rhombohedral La2CBr2 [R-3m] / r2SCAN+rVV10 / hole eff. mass (ab plane): 1.5 m₀
hexagonal YbCdSn [P-62m] / DFT (r2SCAN) / absorptive part of the interband relative permittivity at 3 eV: 20 / absorptive part of the interband relative permittivity at 5 eV: 4.3
monoclinic Zr2Ir2Ge [C2/c] / DFT (r2SCAN) / formation enthalpy: -0.89 eV per atom
orthorhombic CaScGa [Pnma] / r2SCAN shifted to the HSE06 gap / long-wavelength index of refraction: 5.50 / electronic contribution to the dielectric constant: 30.2 / refractive index at a wavelength of 589 nm: 2.82 / Δn(λ → ∞): 0.092 / birefringence Δn at 589 nm: 0.321 / energy at which direct absorption first reaches 1 per micrometre: 0.54 eV